DFT-HSE06 gives MnOF (P41212) a ΔH_f of -2.27 eV/atom.

r2SCAN+D4 gives ZrTaNbTe6 (P312, #149) a ΔH_f of -0.64 eV/atom.

r2SCAN+rVV10 predicts that MgPdBr6 (Pnn2) has a ΔH_f of -0.80 eV/atom.

DFT-r2SCAN gives MgNi3H (Pm-3m) a ΔH_f of -0.11 eV/atom.

DFT-r2SCAN predicts that Zr5AlSn3 (P6_3/mcm, #193) has a ΔH_f of -0.66 eV/atom.

DFT-PBE gives LaBi3O2S4 (Pmma, #51) a ΔH_f of -1.21 eV/atom.

DFT (LDA) gives Sc3Co (Cmcm, #63) a ΔH_f of -0.24 eV/atom.

r2SCAN+rVV10 predicts that SrPd2Cd2 (I4/mmm) has a ΔH_f of -0.49 eV/atom.

r2SCAN+U predicts that LaBiCo2O6 (P4mm) has a ΔH_f of -1.83 eV/atom.

r2SCAN+rVV10 predicts that YPdBC (P4/nmm) has a ΔH_f of -0.64 eV/atom.

DFT-r2SCAN predicts that Ti2NbBi (P4/mmm, #123) has a ΔH_f of -0.17 eV/atom.

DFT-HSE06 predicts that Ba4Sr2Ta2O11 (Amm2, #38) has a ΔH_f of -2.98 eV/atom.